compound	case	theory	remark	Fermi contact coupling of 29Si at the atom carrying the most spin, charge state -1 [MHz]
Si vacancy near the SiO2/Si(001) interface (model 3)	4.8 Å on the Si side of interface 2, site bonded to 4 Si atoms	HSE06	one site in one model; the defect moves or rebonds away from this site; this method missed its lab check	-322.5